Calculated properties

We ran HISS on B on Si's site with added H near the interface of nitrided SiO2 on 4H-SiC(11-20) (1.9 Å into the 4H-SiC from interface 1) (remark: one site in one model; the same calculation in HSE06 missed its lab check) and found that its thermodynamic transition level ε(+1/0) relative to the 4H-SiC valence band maximum is 0.03 eV.